Computed values

According to PW91, AlInO3 (R3c) has an atomic volume of 10.6 Å³/atom.